DFT results

ScHgH in P4/nmm by r2SCAN -> 300 K resistivity of 8-nm-wide square nanowires calculated with the r²SCAN functional 64.1 micro-ohm cm
Heusler Au2InLu by PBEsol -> E_form -0.69 eV/atom
rhombohedral GaRu3U2 in R-3m by r2SCAN -> degree of current spin polarization (negative when minority-spin dominated) -11 %, smallest unscreened plasma frequency for any polarisation direction 2.90 eV, ω_p (maximum over directions) 3.65 eV, product of bulk resistivity and electron mean free path 13.2 10⁻¹⁶ Ω m², ρ_0λ along the optimal transport axis 10.2 10⁻¹⁶ Ω m², product of bulk resistivity and mean free path along the least favourable axis 15.5 10⁻¹⁶ Ω m²
tetragonal Ag2KS4Sb in I-42m by at 0 K, r2SCAN -> largest component of the clamped Pockels tensor 6.95 pm/V, constant-strain EO figure of merit n³r in the most favorable direction 97.1 pm/V, maximum clamped n³r/ε (ε along the applied field) 9.96 pm/V
rhombohedral BiS2SbSe in R3m by r2SCAN+rVV10 -> net magnetization 0.00 Bohr magnetons per atom
trigonal ordered IrTe1.75Se0.25 in P3m1 by anisotropic Eliashberg theory in PBEsol -> anisotropic Eliashberg T_c 4.8 K
rhombohedral N2ThZr in R-3m by r2SCAN+rVV10 -> smallest principal value of ħω_p 5.36 eV, solar absorptance of a flat surface 26 %, plasmonic quality factor −ε_1/ε_2 at 633 nm 2.99, reflectivity at 633 nm 85 %
rhombohedral Al2B2Na2O7 in R3 by r2SCAN -> net magnetization 0.00 Bohr magnetons per atom
monoclinic MoNa2O3S in P21/m by HSE06 -> calculated smallest direct gap 3.95 eV
rhombohedral BC3N3Sr in R-3c by r2SCAN -> E_form -0.29 eV/atom
trigonal antimony telluroiodide in P3m1 by a fit to the RPA's screening (on r2SCAN's bands) -> inverse range of the dielectric screening 1.14 Å⁻¹
defect chalcopyrite zinc aluminum selenide by r2SCAN -> net magnetization 0.00 Bohr magnetons per atom